Computed values

r2SCAN run on cubic InAl3P4 (indium aluminum phosphide) [P-43m], interstitial Ni, an ordered alloy finished: Bader charge of the Ni atom (defect charge +2) = 0.39 e, Bader charge of the Ni atom (defect charge +1) = 0.12 e, Bader charge of the Ni atom (defect charge 0) = -0.14 e
r²SCAN+rVV10 run on NiF2(110), top Ni atom (originally bonded to 5 F) carrying 2 Me2amd (the surface has 2 F fewer; Me2amd = N,N'-dimethylacetamidinate), 1.20 nm² cell (remark: crowded by its periodic images) finished: Bader charge of the Ni atom = 1.36 e, total Bader charge of the ligands = -0.95 e, outward displacement of the Ni atom = 0.67 Å, length of the Ni atom's shortest bond to the surface = 2.01 Å, number of the Ni atom's remaining bonds to the surface = 2
r2SCAN run on rhombohedral LaAlO3 [R-3c], interstitial Ni finished: Bader charge of the Ni atom (defect charge +3) = 1.05 e, Bader charge of the Ni atom (defect charge +2) = 0.94 e, Bader charge of the Ni atom (defect charge +1) = 0.71 e, Bader charge of the Ni atom (defect charge 0) = 0.32 e